{"compound": "NbLi2CsS4", "space_group": "#121", "method": "r2SCAN+rVV10", "electron mass (in the ab plane) [m_e]": 2.3, "electron mass (along c) [m_e]": 0.96}
{"compound": "USc2K3Se6", "space_group": "#12", "method": "r2SCAN+rVV10", "electrons per atom (filled shells, K 3p)": 6.0, "band centre from the valence band top (filled shells, K 3p) [eV]": -15.00, "electrons per atom (filled shells, Sc 3d)": 1.6, "electrons per atom (filled shells, U 6d)": 2.0, "electrons per atom (filled shells, U 5f)": 3.2, "band centre from the valence band top (filled shells, U 5f) [eV]": -0.23}
{"compound": "Au4Y3Ge4", "space_group": "#71", "method": "r2SCAN meta-GGA", "states at the Fermi level per eV per atom of its element (Y 4d)": 0.35, "states at the Fermi level per eV per atom of its element (Au 5d)": 0.069, "states at the Fermi level per eV per atom of its element (Ge 4s)": 0.028, "states at the Fermi level per eV per atom of its element (Ge 4p)": 0.15}
{"compound": "BiY5Te5", "space_group": "#12", "method": "r2SCAN+rVV10", "bulk modulus [GPa]": 52}
{"compound": "Bi7Nb3O18", "space_group": "P1", "method": "r2SCAN shifted to the HSE06 gap", "refractive index at long wavelengths": 2.36, "electronic permittivity": 5.59, "refractive index at 589 nm": 2.46, "birefringence at long wavelengths": 0.073, "birefringence at 589 nm": 0.080, "Abbe number": 19}
{"compound": "NbCs2TeS2", "space_group": "#12", "method": "r2SCAN+rVV10", "electrons per atom (filled shells, Cs 5p)": 6.0, "band centre from the valence band top (filled shells, Cs 5p) [eV]": -8.79, "electrons per atom (filled shells, Nb 4d)": 4.0, "electrons per atom (filled shells, Te 5s)": 1.8, "band centre from the valence band top (filled shells, Te 5s) [eV]": -10.43, "electrons per atom (filled shells, Te 5p)": 4.8}
{"compound": "AcCN2F", "space_group": "#63", "method": "HSE06 hybrid DFT", "theoretical least direct gap [eV]": 4.39, "theoretical band gap with spin-orbit coupling [eV]": 4.37, "theoretical least direct gap with spin-orbit coupling [eV]": 4.37}
{"compound": "tetragonal Fe2B", "space_group": "I4/mcm", "method": "r2SCAN meta-GGA", "field gradient Vzz (Fe) [×10²¹ V/m²]": 2.59, "field gradient's asymmetry (Fe)": 0.07, "field gradient Vzz (B) [×10²¹ V/m²]": 0.92, "field gradient's asymmetry (B)": 0.00, "quadrupole coupling size (B) [MHz]": 0.903, "highest NQR line (B) [MHz]": 0.451}
{"compound": "MoTl2NaF6", "space_group": "#225", "method": "r2SCAN+U", "magnetic moment [μB/atom]": 0.30}
{"compound": "Sn3AuIr4La2", "space_group": "#115", "method": "r2SCAN meta-GGA", "states at Fermi level with spin-orbit coupling [per eV per atom]": 0.55}
{"compound": "TaCaAs2", "space_group": "#166", "method": "r2SCAN meta-GGA", "field gradient Vzz (Ca) [×10²¹ V/m²]": 0.11, "field gradient's asymmetry (Ca)": 0.00, "quadrupole coupling size (Ca) [MHz]": 0.108, "highest NQR line (Ca) [MHz]": 0.023, "field gradient Vzz (Ta) [×10²¹ V/m²]": -14.7, "field gradient's asymmetry (Ta)": 0.00}
{"compound": "CuLaCaSeS2", "space_group": "#63", "method": "r2SCAN meta-GGA", "electron effective mass [m_e]": 0.87}